Computed values

HSE06 predicts that B_Si in hafnium silicate (No. 141) (in its lowest form at each charge) (remark: not checked against measurements) has a minimum eigenvalue of the elastic dipole tensor P(q = -1), electron chemical potential at the VBM (positive for a defect that expands the host) of -12.9 eV, an intermediate principal value of the elastic dipole tensor (positive = expansive) for charge state -1, Fermi level at the VBM of -8.1 eV and a P_max(q = -1, E_F = E_VBM), largest eigenvalue of the elastic dipole tensor (positive = expansion) of -8.1 eV.

ωB97M-V//r2SCAN+rVV10 predicts that SiH4 on clean Si(100)-p(2×2) with buckled dimers (coverage 0.85 per nm², intact) (remark: the same calculation in r2SCAN+rVV10 missed its lab check; at best metastable, as a reacted form is lower in r2SCAN+rVV10) has a binding energy to the surface (negative if bound) of -0.52 eV.

HISS predicts that a vacancy of O in monoclinic HfO2 (P21/c) (on the O site with 3 Hf neighbours at a mean 2.08 Å, net spin 0 μB at charge +2 and 1 μB at charge +1) (remark: such values missed their lab check) has a full width at half maximum of the emission band at 0 K for electron capture at charge +2 of 0.52 eV.

optB88-vdW//rev-vdW-DF2 gives CH adsorbed on the nitrogen-terminated (10-11) face of epsilon-phase TaN (remark: the same calculation in rev-vdW-DF2 missed its lab check) a formation energy relative to CH4(g) and H2(g) of 0.18 eV.

HSE06 predicts that an In atom (bonded to 4 O at 2.05 to 2.18 Å and 1 N at 2.19 Å; bonded to the added N; 1.0 Å into the amorphous InGaZnO4 from the interface) at an O vacancy with added N (charge +2; spin moment 1 μB; 2.6 Å into the amorphous InGaZnO4 from the interface) in a stack of amorphous Al2O3 on amorphous InGaZnO4 (remark: one small model of the interface; includes a wider rearrangement of the stack; atoms move off their sites) has a net charge on In from ground-state IAO population analysis of 1.21 e.

r2SCAN+rVV10//rev-vdW-DF2 gives the dissociation of adsorbed BCl into adsorbed B and Cl on Mo(321) (remark: not checked against measurements) a ΔE_rxn (species adsorbed separately) of -0.88 eV.

PBEsol gives the migration of a lattice La atom into a neighboring V_La site in lanthanum disilicide (No. 141) (4.07 Å jump with fractional vector 0, -0.5, 0.25) (remark: not checked against measurements) a forward hop barrier of 3.50 eV.

r2SCAN gives the interstitial-type Frank partial dislocation in gallium phosphide (No. 216) (Burgers vector 1/3⟨111⟩, line along ⟨110⟩, fault plane (111), lowest core structure found, dipole array with cores 19 Å apart) (remark: the same calculation in HSE06 missed its lab check; the cell has little or no gap, so it may not be converged; bands overlap or are partly filled) a highest occupied level relative to the bulk VBM, over both cores (bulk band gap 1.85 eV) of 0.76 eV and a lowest unoccupied level relative to the bulk VBM (over both cores, bulk band gap 1.85 eV) of 0.80 eV.

PBE0-D3(BJ)//ωB97X-D3(BJ) gives electron-impact dissociative attachment of GaF2 gas forming GaF and F⁻ (remark: not checked against measurements) a thermochemical reaction threshold ΔE(0 K) of -0.34 eV.

r2SCAN gives an In atom (bonded to 5 O; to 6 O without the defect; 2.33 Å from the defect) at an O vacancy (charge 0; the missing O was bonded to 3 In and 1 Ga; nearest metals In at 1.4 Å, Ga at 2.1 Å, In at 2.3 Å, In at 2.6 Å and Zn at 3.3 Å) in amorphous indium gallium zinc oxide with an atomic ratio of In:Ga:Zn = 3:2:1 (remark: such values missed their lab check, which had only other elements; a learned potential made the glass; it may ionize in a larger cell) an indium-115 quadrupolar coupling C_Q of 205 MHz and a η (EFG) of 0.70.

r2SCAN+SOC + Boltzmann transport with a constant mean free path predicts that YCoC2 (yttrium cobalt carbide) (No. 38) (r2SCAN structure, axes a < b < c) (remark: the same calculation in r2SCAN missed its lab check; the mean Hall coefficient's sign depends on the scattering that is assumed) has a weak-field ordinary Hall coefficient at 295 K with the magnetic field along the a axis of 7.48 ×10⁻¹⁰ m³/C, an ordinary R_H at 295 K (H ∥ b, low-field limit, negative if electron-like) of 1.09 ×10⁻¹⁰ m³/C, an ordinary Hall coefficient R_0 in the low-field limit (T = 295 K, H ∥ c, negative for electrons) of -10.7 ×10⁻¹⁰ m³/C and an orientation-averaged normal Hall coefficient at 295 K (low field, negative for n-type conduction) of -0.725 ×10⁻¹⁰ m³/C.

one-shot HSE06 on r2SCAN+rVV10 orbitals and geometries gives a free-standing (011) film of 6 cation layers cut from polar orthorhombic (Pca21) ZrO2 (polar axis c, with 3 H2O taken up on each face and 1 × (H⁺ taken off on the positive face and H⁺ added on the negative face) per 38 Å² cell) (remark: not checked against measurements; sensitive to the arrangement of H; the k-mesh can miss a band edge) an electron affinity of the P+ face measured from the bulk E_C of 1.61 eV and an electron affinity (EA) based on the bulk conduction band edge, on the face with negative polarisation charge of 1.32 eV.

LAK predicts that the Pd-Sn compound PdSn (No. 62) (r2SCAN structure, axes b < a < c) has a mean Fermi velocity v_F of 9.86 ×10⁵ m/s.

r2SCAN+rVV10//rev-vdW-DF2 gives the reaction CH3* + O* → CH2* + OH* on Cu(111) (remark: the same calculation in rev-vdW-DF2 missed its lab check) an activation barrier with respect to the separately adsorbed reactants of 1.22 eV.

DD-PBE0 on r2SCAN geometries gives an extra Ir atom in amorphous HfO2 (Fermi level at mid-gap) (remark: not checked against measurements; a learned potential made the glass) a most stable charge state of 1 e.

PBEsol predicts that the band of the symmetric Ti-O stretch of O bonded to three Ti (mixed with the motion of the slab's own bonds; the 3rd highest in wavenumber of 3 such; 2 modes per cell) on TiN(111), with a full layer of O in the places of the next N (0.9 nm² cell) (remark: not checked against measurements; an idealized termination; less sure, as it couples to atoms that were held) has an infrared intensity per cell for polarization perpendicular to the surface of 0.0 km/mol.

ωB97M-V//ωB97X-D3(BJ) gives the gas-phase dissociative ionization e⁻ + GeH3(NMe2) → GeH3 + NMe2⁺ + 2 e⁻ (remark: not checked against measurements; a ground state's spin is unsure; the ion is taken intact, though it has a lower isomer) a thermochemical reaction threshold ΔE(0 K) of 11.80 eV.

scalar-relativistic LDA gives an isolated Ru⁰–Ba⁰ atom pair (lowest electronic state found, head-on collision, by centre-of-mass energy) (remark: not checked against measurements) an internuclear separation at closest approach for E = 1000 eV of 0.715 Å and an internuclear separation at closest approach for E = 3000 eV of 0.518 Å.

r2SCAN predicts that an In atom (with a share of the trapped electrons; neighbours O at 2.19, 2.30, 2.37 and 2.56 Å; nearest metal Zn at 2.87 Å; 2.26 Å from the defect) at an O vacancy holding one H (charge -1; as H on metal; the missing O was bonded to 2 In and 2 Zn; nearest metals Zn at 1.6 Å, Zn at 2.2 Å, In at 2.3 Å, In at 2.6 Å and Zn at 3.1 Å) in a-InGaZnO4 (remark: a learned potential made the glass; it may ionize in a larger cell; metals trap two of the electrons, and in HSE06 such forms are almost never as stable as charge +1; includes a lasting rearrangement of the glass) has an additional s electron count in the atom's sphere compared with its defect-free value of 0.31.

transition-state theory on HSE06-D3(BJ)//r2SCAN+rVV10 predicts that tricarbonyl(trimethylenemethane)ruthenium adsorbed on Cu2O(100) with 5.6 bridging OH per nm² (a model of copper's native oxide) (1.43 nm² cell, gas at 10 Pa) (remark: not checked against measurements) has a log10(equilibrium coverage) of the molecularly adsorbed species at 250 °C, as a fraction of sites and with reactions neglected of -6.0.

HSE06 gives self-trapped holes (a peroxide at charge +2) in amorphous In-Ga-Zn oxide (In:Ga:Zn = 2:1:2) (on atoms within a few Å of an O site at the top of the valence band, originally bonded to In at 2.02 Å, In at 2.08 Å, Zn at 2.14 Å) (remark: a learned potential made the glass; not checked against measurements, and a related check on crystals missed; a single hole may be bound too weakly; one site in one model; includes a lasting rearrangement of the glass) an effective correlation energy U of -0.85 eV.

HSE06 on r2SCAN+rVV10 geometries predicts that rutile-phase TiO2 containing 1 Zn in place of Ti and 1 vacant O site per 8 formula units (lowest arrangement found, stress-free, space group Cm) (remark: not checked against measurements) has a calculated energy gap of 3.82 eV.

LDA gives wurtzite AlN with Mg on 8.33% of the cation sites and Si on 8.33% of the cation sites ((0001) film at -3% biaxial strain, one quasi-random Al40Mg4Si4N48 cell) (remark: not checked against measurements) a cell parameter a of 3.001 Å and a unit-cell dimension along the c axis of 5.041 Å.

r2SCAN predicts that the asymmetric 53° grain boundary (12 -10 -2 3)/(-4 -6 10 13) in hcp Ru has a largest interstitial site radius, center to nearest nucleus of 2.17 Å.